r²SCAN predicts that monoclinic Ho3SbO3 in C2/m, #12 has a mean Bader charge (Ho) of 2.02 e, a mean Bader charge (Sb) of -1.71 e and a mean Bader charge (O) of -1.45 e.
r²SCAN predicts that tetragonal Bi2IrO6 in P42/mnm, #136 has a mean Bader charge (Bi) of 2.12 e, a mean Bader charge (Ir) of 2.11 e and a mean Bader charge (O) of -1.06 e.